Computed values

When the ligand transfer F* + Hhfac → hfac* + HF, which hands hfac to a top Hf atom (originally bonded to 6 F) on amorphous HfF4 (1.39 nm² cell) is calculated with r2SCAN+rVV10 (remark: one site of one small amorphous model; the saddle may be that of another motion), the r(O-Hf) at the TS, bond formed is 1.95 Å, the r(H-F) at the TS, bond formed is 0.93 Å, the r(H-O) at the TS, bond broken is 3.14 Å, the r(F-Hf) at the TS, bond broken is 2.34 Å and the lower bound for the TS imaginary mode (magnitude) is 254 cm-1. We ran r2SCAN+rVV10 on the ligand transfer Cl* + HCOOH → HCOO* + HCl, which hands HCOO to a top Hf atom (originally bonded to 4 O and 3 Cl) on Cl-covered monoclinic HfO2(-111), 9.2 Cl atoms/nm² (cell area 1.31 nm²) (remark: includes the strain of a crowded layer) and found that its r(O-Hf) at the TS, bond formed is 2.06 Å, its r(H-Cl) at the TS, bond formed is 1.65 Å, its r(H-O) at the TS, bond broken is 1.12 Å, its r(Cl-Hf) at the TS, bond broken is 4.17 Å and its lower bound for the TS imaginary mode (magnitude) is 61 cm-1. When the ligand transfer F* + Hhfac → hfac* + HF, which hands hfac to a top Hf atom (originally bonded to 6 F) on amorphous HfOF2 (a-HfOF2) (cell area 1.39 nm²) is calculated with r2SCAN+rVV10 (remark: one site of one small amorphous model), the r(O-Hf) at the TS, bond formed is 2.14 Å, the r(H-F) at the TS, bond formed is 1.20 Å, the r(H-O) at the TS, bond broken is 1.15 Å, the F-Hf distance at the transition state, a bond that the reaction breaks, shorter of two is 2.19 Å, the F-Hf distance at the transition state, a bond that the reaction breaks, longer of two is 2.72 Å and the lower bound for the TS imaginary mode (magnitude) is 104 cm-1.